Calculated properties

amorphous ternary oxide containing gallium and zinc in a mole ratio of 2 to 1, Zn atom (bonded to 4 O; to 5 O without the defect; 2.43 Å from the defect) at interstitial H (charge +1; as a hydroxyl; nearest metals Zn at 2.2 Å, Zn at 2.4 Å, Zn at 2.5 Å, Ga at 2.7 Å and Zn at 2.9 Å)
functional: r2SCAN
remark: not checked against measurements; a learned potential made the glass; without the cell's charged background, about 0.2 eV higher per unit of positive charge; with the core hole its sign may differ
Zn 1s XPS binding energy shift (initial-state approximation) referenced to the mean of all Zn sites in the defect-free film: 0.16 eV
initial-state ΔBE(Zn 1s) vs. the same atom without the defect: 0.59 eV

clean W(110) vs. a-Si3N4, σ(NH2) = 4.3 nm⁻², σ(NH) = 4.3 nm⁻², initial uptake of MoCl5 after the inhibitor benzenethiol (100 Pa; a full layer wherever it stays), under 10 Pa of precursor
functional: transition-state theory on r2SCAN+rVV10 (no better than guessing on published processes)
remark: this method missed its lab check on sticking probabilities; first steps on ideal surfaces, not a film's selectivity; one patch of a glass that a learned potential made; the slab has a lower form; this approach missed its lab check on selectivity; uptake on Si3N4 may be too high; uptake on W(110) is rough
log10(R_W(110)/R_Si3N4) for uptake at 250 °C: 0.0

gaseous SnH2(OMe2)
functional: PBE0-D3(BJ)
μ: 3.66 D
energy of the highest-lying occupied molecular orbital: -5.78 eV
calculated HOMO/LUMO gap, ΔEH-L: 4.62 eV
ZPE: 245.3 kJ mol⁻¹
S°(298 K): 364 J/(mol K)
harmonic frequency of the strongest IR band: 1669 cm^-1

gas-phase reaction InH2(NEt2) → InH + HNEt2
functional: PBE0-D3(BJ)
imaginary frequency of the transition state (absolute value): 1227 cm^-1
length of the In-H bond being cleaved at the first-order saddle point: 1.770 Å
length of the In-N bond being cleaved at the first-order saddle point: 2.231 Å
r‡(N···H), forming: 1.681 Å